First-principles data

According to r²SCAN, an O atom (bonded to 2 In and 2 Zn; 3.47 Å from the defect) at interstitial H (charge +1; as a hydroxyl; nearest metals Zn at 2.5 Å, Zn at 2.6 Å, In at 2.7 Å, Zn at 2.9 Å and Zn at 3.0 Å) in amorphous InGaZnO4 generated with a cooling rate of 3 K/ps (remark: such values missed their lab check; a learned potential made the glass) has a quadrupole coupling C_Q of ¹⁷O of 2.66 MHz and a field-gradient asymmetry η of 0.20.

At the PBEsol level, Ga-substituted rutile TiO2 (8-f.u. supercell, 2 Ga_Ti, 1 oxygen vacancy) (film orientation: (101), in-plane lattice: clamped to SnO2, space group: P1, configuration: lowest in energy found, axes: ideal rutile cell) (remark: the same calculation in r2SCAN+rVV10 missed its lab check; for one orientation of the dopants; the cell is polar, so this may be a frozen ferroelectric's response; r2SCAN+rVV10 missed a lab check of how strain shifts anatase's soft mode; undoped rutile TiO2 comes out much too soft) shows a soft-mode frequency along a of 88 cm-1, a soft-mode frequency along b of 104 cm-1, a soft-mode frequency along c of 85 cm-1, a soft-mode share of the ionic permittivity along a of 0.30, a soft-mode share of the ionic permittivity along b of 0.14 and a soft-mode share of the ionic permittivity along c of 0.18.

According to HSE06 ΔSCF on r2SCAN+rVV10 geometries, a Si atom (in Cl3Si; bonded to 3 Cl, and to O of the surface) of reacted SiCl4 (split into Cl3Si (on O and Zr) and Cl (on Zr)) on bare monoclinic ZrO2(-111) (coverage 0.75 per nm²) (remark: its lab check passed, but had no case like this; other products may be lower) has a core-level Si 2p3/2 binding energy (from the vacuum level of the adsorbate-free surface, calibrated to one measured line) of 108.91 eV.

At the dielectric-dependent r2SCAN hybrid on r2SCAN geometries level, the Shockley partial with its Burgers vector at 90° to the dislocation line in carbon (C) (Fd-3m, cubic) (Burgers vector 1/6⟨112⟩, line along ⟨110⟩, glide plane (111), core structure: glide set, with the double-period reconstruction, dipole array with cores 12 Å apart) (remark: the same calculation in HSE06 missed its lab check) shows a highest filled level above the bulk valence band (with a bulk gap of 5.59 eV) of 0.00 eV and a lowest empty level above the bulk valence band (with a bulk gap of 5.59 eV) of 5.10 eV.

According to DLPNO-CCSD(T)/CBS//B3LYP-D4 plus ωB97M-V/SMD solvation, Si–Si bond cleavage in SiH2(SiH3)-SiH3 (a cluster model of silicon) via acid hydrolysis with aqueous H3O⁺ (adduct-free direct pathway, 1 M etchant, 3 added explicit waters) (remark: this method missed its lab check; probably too high, as the hydronium must stay beside the bond) has a Gibbs energy barrier at 25 °C (largest rise from the reactants or any minimum reached first) of 193.4 kJ/mol and a log10 of the Eyring rate per bond in s⁻¹ (25 °C, 1 mol/L of etchant) of -21.1.

According to LAK + Boltzmann transport with a constant relaxation time, MoCoB (Pnma, orthorhombic) (r²SCAN geometry, b < a < c setting) (remark: the same calculation in r2SCAN missed its lab check on Hall coefficients for a constant mean free path) has an ordinary weak-field Hall coefficient at 295 K (negative if electron-like) (field along a) of 9.33 ×10⁻¹⁰ m³/C, an ordinary weak-field Hall coefficient at 295 K (negative if electron-like) (field along b) of 11.8 ×10⁻¹⁰ m³/C, an ordinary weak-field Hall coefficient at 295 K (negative if electron-like) (field along c) of -6.71 ×10⁻¹⁰ m³/C and an ordinary weak-field Hall coefficient at 295 K (negative if electron-like) (averaged over directions) of 4.79 ×10⁻¹⁰ m³/C.

According to r²SCAN, an O atom (bonded to 2 Ga and 1 Zn; 2.96 Å from the defect) (the lower in coupling of 2 such) at an O vacancy holding one H (charge +1; as H on metal; the missing O was bonded to 1 Ga and 3 Zn; nearest metals Zn at 1.7 Å, Zn at 1.8 Å, Zn at 2.6 Å, Ga at 3.2 Å and Ga at 3.2 Å) in amorphous Ga-Zn-O with Ga:Zn = 1:1 (remark: such values missed their lab check; a learned potential made the glass; includes a lasting rearrangement of the glass; the sign means little, as η is near 1) has a quadrupole coupling C_Q of ¹⁷O of -5.19 MHz and a field-gradient asymmetry η of 0.99.

According to CCSD(T)//ωB97X-D3(BJ), the gas-phase dissociative electron attachment e⁻ + Hacac → CH3C(O)CHC(CH2)OH + H⁻ (parent molecule: acetylacetone (enol)) (remark: not checked against measurements) has a thermochemical threshold energy at 0 K of 3.18 eV.